{"compound": "reaction Ir(acac)3* → Ir(acac)2* + acac* on Ir(111) precovered with 3.1 C2H5 per nm²", "system": "1.61 nm² cell, acac: acetylacetonate", "method": "RPBE//rev-vdW-DF2", "remark": "the clean surface was searched harder than the layer; DFT didn't follow the whole path; the clean surface's value is doubtful", "energy of the transition state less that on the clean surface, both relative to the gas [eV]": 2.33}
{"compound": "reaction Ru(tmm)(CO)3* + O* → Ru(CH2C(CH)CH2)(CO)3* + OH* on Ru(10-15) precovered with 8.9 O per nm²", "system": "1.69 nm² cell, tmm: trimethylenemethane", "method": "r2SCAN+rVV10//rev-vdW-DF2", "remark": "the same calculation in rev-vdW-DF2 missed its lab check on clean surfaces' barriers; the layer has a lower arrangement that the search missed; the barrier may be far too high, as the path may not begin at the reactant's lowest pose; the layer rearranges into a higher form than its reference, and a lower one may exist; the search may have missed a lower arrangement of the layer; the clean surface's cell may differ in width; the clean surface's value is doubtful", "energy of the transition state less that on the clean surface, both relative to the gas [eV]": 3.30}
{"compound": "the reaction MoCp(CO)2(NO)* + O* → Mo(CO)2(NO)* + cyclo[CH(O)CHCHCHCH]* on Mo(110) precovered with 11.4 O per nm²", "system": "1.75 nm² cell", "method": "r2SCAN+rVV10//rev-vdW-DF2", "remark": "the same calculation in rev-vdW-DF2 missed its lab check on clean surfaces' barriers; the layer has a lower arrangement that the search missed; the layer rearranges into a higher form than its reference, and a lower one may exist; the path's real top is probably higher; the clean surface's value is doubtful; only an estimate, as no saddle converged; the clean surface's cell may differ in width", "energy of the transition state less that on the clean surface, both relative to the gas [eV]": 3.22}
{"compound": "the reaction Rh(EtCp)(chd)* + O* → Rh(cyclo[C(CHCH3)CHCHCHCH])(chd)* + OH* on Rh(211) precovered with 7.9 O per nm²", "system": "1.78 nm² cell, chd: 1,3-cyclohexadiene", "method": "rev-vdW-DF2", "remark": "this method missed its lab check on clean surfaces' barriers; the layer rearranges into a higher form than its reference, and a lower one may exist; the clean surface's cell may differ in width; it binds differently on the clean surface", "energy of the transition state less that on the clean surface, both relative to the gas [eV]": 1.70}